Computed values

methylated amorphous SiO2 (a model of SiOCH), with 2.8 Si-CH3 and 1.4 OH per nm², carrying the product of O-H* + Ru(dmbd)(CO)3 → O-Ru(CO)3(dmbd·H)*, reaction Ru(CO)3(dmbd·H)* + H2 → RuH(CO)3* + dmbd·H2, 1.45 nm² cell by optB88-vdW//r²SCAN+rVV10 (remark: not checked against measurements; a higher saddle may lie on the way; one patch of a glass that a learned potential made; the slab may have a lower form) -> ETS − EIS, with the adsorbed state as initial state (IS) 1.09 eV, TS energy relative to separated reactants 0.98 eV
Si0.5Ge0.5(100)-(2×1):Cl (1 Cl per dimer atom), reaction Cl* + B2H6 → H* + B2H5Cl, cell footprint 1.22 nm² by optB88-vdW//r²SCAN+rVV10 (remark: r2SCAN+rVV10 missed its lab check on barriers; a lower path may exist; one random arrangement of the alloy) -> ETS − EIS, with the adsorbed state as initial state (IS) 1.70 eV, TS energy relative to separated reactants 1.45 eV
otherwise H-terminated 4H-SiC(000-1) with bilayer steps, reaction C2H4(g) → C2H4* (addition to dangling bonds; one C atom bonds to each site) at an atom of a step's edge and a top atom bonded to it (bare Si and bare C), cell cross-section 2.62 nm² parallel to the surface by r²SCAN+rVV10 (remark: this method missed its lab check on barriers) -> surface reaction barrier from the adsorbed reactant, E_act 0.10 eV, transition state energy with respect to the isolated reactants -0.26 eV, Ea,rev 2.17 eV, overall energy barrier (largest rise from any state to a later one) 0.10 eV
alpha-AlF3 (01-12) slab with one surplus AlF3 formula unit on the surface, ligand transfer F* + HCOOH → HCOO* + HF, which hands HCOO to the added Al atom (originally bonded to 5 F), simulation cell with a 1.92 nm² cross-section parallel to the surface by r²SCAN+rVV10 (remark: this method missed its lab check on barriers; a higher saddle may lie on the way; a lower path may exist; the barrier may be largely the molecule's release from another site) -> forward activation barrier starting from the adsorbed reactant 2.24 eV, TS energy relative to separated reactants 0.07 eV, activation energy of the reverse reaction, measured from the adsorbed products 1.15 eV